## InGaAlBSb4 [#8], lead-for-gallium substitution (Pb_Ga), 1-in-4 replacement
SevenNet-0 (machine-learned potential) results
substitutional energy: 0.47 eV

## Al3GaN4 [Pm-3m], O substituting for N (next to 6 Al), 1 in 16
PBEsol results
substitutional energy: -0.31 eV

## In5GaN6 (indium gallium nitride) [#25], sulfur-for-nitrogen substitution (S_N) (site 2 of 4), 1-in-12 replacement
PBE results
substitutional energy: -0.26 eV

## Sn2Si3Ge5 [#8], indium-for-tin substitution (In_Sn) (site 2 of 2), 1-in-6 replacement
LDA results
substitutional energy: 0.30 eV

## Hf5C2N3 [#12], sulfur-for-nitrogen substitution (S_N) (site 1 of 2), 1-in-9 replacement
PBE results
substitutional energy: 2.34 eV

## In3AlP4 [P-42m], Zn substituting for Al, under -2.4% of biaxial strain in the (001) plane, 1 in 4
MACE-MPA-0 (machine-learned potential) results
substitutional energy: 0.73 eV

## NiTeSe [P3m1], Co substituting for Ni, 1 in 9
rev-vdW-DF2 results
substitutional energy: -0.02 eV

## fluorite-type SrCl2, sulfur-for-chlorine substitution (S_Cl), 1-in-16 replacement
PBE results
substitutional energy: 3.39 eV

## TaNbW2Se8 (tantalum niobium tungsten selenide) [#25], arsenic-for-selenium substitution (As_Se) (site 3 of 4), 1-in-16 replacement
r2SCAN+rVV10 results
remark: doubtful: it includes the strain energy of another functional's geometry
substitutional energy: 1.76 eV

## Rh3Pb2Se2 [R-3m], Mn substituting for Pb (6-fold site), 1 in 8
r2SCAN results
substitutional energy: 0.02 eV

## rhombohedral BaTiO3, cesium-for-barium substitution (Cs_Ba), -1.6% biaxial strain in the (0001) plane, 1/7 doping
PBE results
substitutional energy: 5.47 eV

## cubic CoGe, tin-for-germanium substitution (Sn_Ge), 1-in-16 replacement
PBEsol results
substitutional energy: 0.90 eV

## Ga3AlAs2P2 [#1], germanium-for-gallium substitution (Ge_Ga) (site 3 of 3), 1-in-12 replacement
r2SCAN+rVV10 results
remark: doubtful: it includes the strain energy of another functional's geometry
substitutional energy: 1.93 eV

## Fe-Ni-Cu compound FeNiCu [#156], chromium-for-iron substitution (Cr_Fe), 1-in-9 replacement
PBEsol results
remark: doubtful
substitutional energy: 0.21 eV

## Pd2Te2SeS [#6], iodine-for-selenium substitution (I_Se), 1-in-4 replacement
MACE-MPA-0 (machine-learned potential) results
substitutional energy: 0.29 eV

## SiGe [P-6m2], Mn substituting for Si, 1 in 18
PET-OMat-S (machine-learned potential) results
substitutional energy: 1.84 eV

## SrHfC3N6 [#146], lanthanum-for-strontium substitution (La_Sr), 1-in-4 replacement
PBE results
remark: doubtful: it includes the strain energy of another functional's geometry
substitutional energy: 1.27 eV

## PdSe2 [Pa-3], Au substituting for Pd, 1 in 8
WC results
remark: doubtful: it includes the strain energy of another functional's geometry
substitutional energy: 1.16 eV

## LaRu2P2 (lanthanum ruthenium phosphide) [#139], tellurium-for-phosphorus substitution (Te_P), 1-in-10 replacement
MACE-MPA-0 (machine-learned potential) results
substitutional energy: 1.60 eV

## PdTiMoS6 (palladium titanium molybdenum sulfide) [#8], antimony-for-sulfur substitution (Sb_S) (site 1 of 6), 1-in-30 replacement
PET-OMAD-S (machine-learned potential) results
remark: doubtful: it includes the strain energy of another functional's geometry
substitutional energy: 0.91 eV

## Ga2AlN3 (gallium aluminum nitride) [#119], silicon-for-aluminum substitution (Si_Al), 1-in-5 replacement
SevenNet-0 (machine-learned potential) results
substitutional energy: 0.81 eV

## La-Ag compound LaAg2 [#74], cadmium-for-silver substitution (Cd_Ag), 1-in-16 replacement
PBEsol results
substitutional energy: -0.12 eV

## CaF2-type NiSi2, gold-for-nickel substitution (Au_Ni), 1-in-8 replacement
LDA results
substitutional energy: 2.56 eV

## PbBi2SnO6 (lead bismuth tin oxide) [#146], lanthanum-for-bismuth substitution (La_Bi) (site 2 of 2), 1-in-8 replacement
WC results
remark: doubtful: it includes the strain energy of another functional's geometry
substitutional energy: -5.61 eV

## NbMoSe4 (niobium molybdenum selenide) [#187], tungsten-for-molybdenum substitution (W_Mo), 1-in-4 replacement
MACE-MPA-0 (machine-learned potential) results
remark: doubtful: it includes the strain energy of another functional's geometry
substitutional energy: 0.37 eV

## Sn3Si5 (tin silicide) [#156], boron-for-silicon substitution (B_Si) (site 3 of 5), 1-in-20 replacement
r2SCAN results
substitutional energy: 0.50 eV

## Hf2SSe3 [#164], arsenic-for-sulfur substitution (As_S), 1-in-6 replacement
r2SCAN+D3(BJ) results
substitutional energy: 2.91 eV

## GeSi9 [#8], phosphorus-for-silicon substitution (P_Si) (site 6 of 9), 1-in-27 replacement
PET-OMAD-S (machine-learned potential) results
substitutional energy: 0.12 eV

## tetragonal perovskite KNbO3, chlorine-for-oxygen substitution (Cl_O) (6-fold site), 1-in-24 replacement
PBE results
substitutional energy: 2.39 eV

## HfZrSi2O8 [#119], bismuth-for-silicon substitution (Bi_Si) (site 1 of 2), 1-in-6 replacement
MACE-MPA-0 (machine-learned potential) results
substitutional energy: 8.57 eV

## BaSrZrGeO6 [#216], lanthanum-for-barium substitution (La_Ba), 1-in-4 replacement
r2SCAN results
substitutional energy: 0.94 eV

## Ru2GeSi [#4], cobalt-for-ruthenium substitution (Co_Ru) (next to 3 Ge, 6 Ru and 4 Si), 1-in-16 replacement
MACE-MPA-0 (machine-learned potential) results
substitutional energy: 0.28 eV